Computed values

U2NBiS2 [P-4m2] by SevenNet-0 (machine-learned potential) → minimum optical phonon frequency ω_min at the Γ point (imaginary modes negative) -238.4 1/cm
Dy2CuGa [P4/mmm] by SevenNet-l3i5 (machine-learned potential) (remark: not the ground state) → minimum optical phonon frequency ω_min at the Γ point (imaginary modes negative) 54.73 1/cm
TaNb6WC4 [P3m1] by PET-OMAD-S (machine-learned potential) → minimum optical phonon frequency ω_min at the Γ point (imaginary modes negative) 29.89 1/cm
Ta4CdC3 [P63/mmc] by PET-OMAD-S (machine-learned potential) → minimum optical phonon frequency ω_min at the Γ point (imaginary modes negative) 27.63 1/cm
Ag2PbVO4 [P-6m2] by PET-OMat-S (machine-learned potential) → minimum optical phonon frequency ω_min at the Γ point (imaginary modes negative) -167.4 1/cm
Fe2Mn [Cmcm] by PET-OMat-S (machine-learned potential) → minimum optical phonon frequency ω_min at the Γ point (imaginary modes negative) 166.8 1/cm
Ba4P2S [Fd-3m] by PET-OMAD-S (machine-learned potential) → minimum optical phonon frequency ω_min at the Γ point (imaginary modes negative) 30.68 1/cm
Zn4N2Se [Cmcm] by PET-OMat-S (machine-learned potential) → minimum optical phonon frequency ω_min at the Γ point (imaginary modes negative) -140.0 1/cm
LaPtPb2Si [I4mm] by HISS → minimum optical phonon frequency ω_min at the Γ point (imaginary modes negative) 51.73 1/cm
V5RuSi2 [P-4m2] by PET-OMat-S (machine-learned potential) → minimum optical phonon frequency ω_min at the Γ point (imaginary modes negative) 171.6 1/cm
Ta3VC2P2 [P-3m1] by DFT-PBEsol → minimum optical phonon frequency ω_min at the Γ point (imaginary modes negative) 57.90 1/cm
LiYbSe2 [R-3m] by BEEF-vdW → minimum optical phonon frequency ω_min at the Γ point (imaginary modes negative) -134.4 1/cm
C2H12Ga2N2 [P21/c], at p = 8 GPa by rVV10 → minimum optical phonon frequency ω_min at the Γ point (imaginary modes negative) 48.12 1/cm
Sr3NiO4 [R-3c] by MACE-MPA-0 (machine-learned potential) → minimum optical phonon frequency ω_min at the Γ point (imaginary modes negative) 76.49 1/cm
Ru4NiGe5 [C2/m] by DFT-PBEsol → minimum optical phonon frequency ω_min at the Γ point (imaginary modes negative) 86.63 1/cm
MnZn12 [Im-3] by SevenNet-l3i5 (machine-learned potential) → minimum optical phonon frequency ω_min at the Γ point (imaginary modes negative) 47.68 1/cm
C9H7As3 [P-1], at p = 1 GPa by MACE-MPA-0+D3(BJ) (machine-learned potential) → minimum optical phonon frequency ω_min at the Γ point (imaginary modes negative) 29.38 1/cm
ReNi7 [P-6m2] by PET-OMat-S (machine-learned potential) → minimum optical phonon frequency ω_min at the Γ point (imaginary modes negative) 118.5 1/cm
V6WRu [P4/mmm] by SevenNet-0 (machine-learned potential) → minimum optical phonon frequency ω_min at the Γ point (imaginary modes negative) 81.44 1/cm
TiFeSi [P63/mmc] by PET-OMat-S (machine-learned potential) → minimum optical phonon frequency ω_min at the Γ point (imaginary modes negative) -160.8 1/cm
Ge6SSe4Te [Cm] by PET-OMAD-S (machine-learned potential) → minimum optical phonon frequency ω_min at the Γ point (imaginary modes negative) 59.75 1/cm
C12H12O4 [C2/m], at p = 3 GPa by r²SCAN+D3(BJ) → minimum optical phonon frequency ω_min at the Γ point (imaginary modes negative) 26.32 1/cm
Mg3Zn4STe6 [R3m] by MACE-MPA-0 (machine-learned potential) → minimum optical phonon frequency ω_min at the Γ point (imaginary modes negative) 21.10 1/cm
LaLiCu2Ni2 [P-3m1] by PET-OMat-S (machine-learned potential) → minimum optical phonon frequency ω_min at the Γ point (imaginary modes negative) 76.58 1/cm
C4H12Br4FeP [F-43m], (001)-plane biaxial strain: +2%, cell clamped out of plane by r²SCAN+D3(BJ) → minimum optical phonon frequency ω_min at the Γ point (imaginary modes negative) 35.10 1/cm
Pb3ZnSe4 [P-43m] by PET-OMat-S (machine-learned potential) → minimum optical phonon frequency ω_min at the Γ point (imaginary modes negative) 28.96 1/cm
PdHF6 [C2/m] by optB88-vdW → minimum optical phonon frequency ω_min at the Γ point (imaginary modes negative) 51.82 1/cm
TiTaW4 [F-43m] by SevenNet-0 (machine-learned potential) → minimum optical phonon frequency ω_min at the Γ point (imaginary modes negative) 36.51 1/cm
Ce3ZnN [P4/mmm] by DFT-PBEsol → minimum optical phonon frequency ω_min at the Γ point (imaginary modes negative) 83.77 1/cm
ScPd2Ga7 [I4/mmm] by SevenNet-0 (machine-learned potential) → minimum optical phonon frequency ω_min at the Γ point (imaginary modes negative) 43.01 1/cm
LaOs2Zn2C [P4/mmm] by DFT-PBEsol → minimum optical phonon frequency ω_min at the Γ point (imaginary modes negative) 96.41 1/cm
MgMn2Cl6 [C2/m] by rVV10 (remark: not the ground state) → minimum optical phonon frequency ω_min at the Γ point (imaginary modes negative) 57.78 1/cm